Ta<sub>2</sub>Ti<sub>3</sub>Ru<sub>7</sub> (P3m1, No. 156) by PBEsol → energy of formation -0.22 eV/atom
Hf<sub>4</sub>Zr<sub>4</sub>Ir<sub>4</sub>CoNi<sub>3</sub> (P-43m, No. 215) by SevenNet-l3i5 (machine-learned potential) → energy of formation -0.65 eV/atom
Sr<sub>4</sub>Rh<sub>2</sub>Au<sub>2</sub>CN (I4/mmm, No. 139) by LDA (remark: doubtful: it includes the strain energy of another functional's geometry) → energy of formation -0.55 eV/atom
Bi<sub>4</sub>Se<sub>4</sub>TeS (C2/m, No. 12) by r2SCAN+rVV10 → energy of formation -0.38 eV/atom
GeC<sub>7</sub> (Cm, No. 8) by RPA@r2SCAN → energy of formation 0.67 eV/atom
Hf<sub>2</sub>TiVN<sub>4</sub> (R-3m, No. 166) by SevenNet-l3i5 (machine-learned potential) → energy of formation -1.59 eV/atom
In<sub>3</sub>Ga<sub>2</sub>P<sub>5</sub> (Imm2, No. 44) by WC (remark: doubtful: it includes the strain energy of another functional's geometry) → energy of formation -0.27 eV/atom
Ta<sub>3</sub>NbFe<sub>12</sub> (Im-3m, No. 229) by SevenNet-0 (machine-learned potential) → energy of formation -0.09 eV/atom
rubidium perrhenate (RbReO<sub>4</sub>) (I4<sub>1</sub>/a, No. 88) by PBEsol → energy of formation -1.93 eV/atom; vs measured: formation enthalpy = -1102.9 kJ/mol (298 K)
Bi<sub>2</sub>PoSe<sub>2</sub> (R3m, No. 160) by optB86b-vdW (remark: doubtful: it includes the strain energy of another functional's geometry) → energy of formation -0.32 eV/atom
CuGaSeTe (I2<sub>1</sub>2<sub>1</sub>2<sub>1</sub>, No. 24) by HSE06 → energy of formation -0.52 eV/atom
Nb<sub>2</sub>TiVS<sub>6</sub>O<sub>2</sub> (C2/m, No. 12) by AM05 (remark: doubtful: it includes the strain energy of another functional's geometry) → energy of formation -1.31 eV/atom
Ir2RhS8 (P-1) by PET-MAD-S 1.6 (machine-learned potential) → energy of formation -0.49 eV/atom
MgCd6SeTe6 (R3m) by PBEsol → energy of formation -0.48 eV/atom
Ti<sub>4</sub>AlSiN<sub>2</sub> (P-6m2, No. 187) by LDA (remark: doubtful: it includes the strain energy of another functional's geometry) → energy of formation -1.49 eV/atom
MgIn<sub>7</sub>La<sub>4</sub>Pt<sub>2</sub>Li<sub>2</sub> (P1, No. 1) by r²SCAN → energy of formation -0.65 eV/atom
Ag<sub>2</sub>GaAl<sub>4</sub> (R-3m, No. 166) by r²SCAN → energy of formation 0.00 eV/atom
Ba<sub>3</sub>W<sub>2</sub>O<sub>9</sub> (R-3c, No. 167) by r²SCAN → energy of formation -2.92 eV/atom
AgSnBi (I4mm) by PBEsol → energy of formation 0.04 eV/atom
Hf<sub>2</sub>Zr<sub>2</sub>SeS<sub>3</sub>Te<sub>4</sub> (Cm, No. 8) by rev-vdW-DF2 → energy of formation -1.20 eV/atom
BaSrMgHgN (Pmmm, No. 47) by BEEF-vdW → energy of formation -0.42 eV/atom
RaPtCl<sub>6</sub> (R-3m, No. 166) by PET-MAD-S 1.6 (machine-learned potential) → energy of formation -1.53 eV/atom
D024 TiPt3 (P63/mmc) by HSE06 (remark: doubtful: it includes the strain energy of another functional's geometry) → energy of formation -1.01 eV/atom
CaVB4 (P6/mmm) by r2SCAN+rVV10 (remark: doubtful: it includes the strain energy of another functional's geometry) → energy of formation -0.53 eV/atom